{"formula": "Co3Ir2", "sg": "C2/m", "xc": "r2SCAN", "largest atomic moment [μB]": 2.09, "magnetisation [T]": 1.31, "size of the spin polarisation at Fermi level [%]": 49, "lead of parallel spins over the best other order [meV per magnetic atom]": 27}
{"formula": "Tc3Ir on amorphous ZrO2", "xc": "r2SCAN", "remark": "a learned potential made the glass; this method failed a lab check: effective work function on HfO₂", "effective work function [eV]": 4.42}
{"formula": "orthorhombic titanium monoboride (001)/hexagonal tungsten carbide (10-10) interface", "xc": "r2SCAN+rVV10", "work of separation [J/m²]": 4.87, "shortest distance across [Å]": 1.59, "contact potential [eV]": -1.89}
{"formula": "LuCoSn", "sg": "Pnma", "xc": "r2SCAN", "work of adhesion to MgO(001) by r2SCAN [J/m²]": 0.41, "energy of the interface with MgO(001) by r2SCAN [J/m²]": 1.85, "wetting ratio with MgO(001) by r2SCAN": 0.17}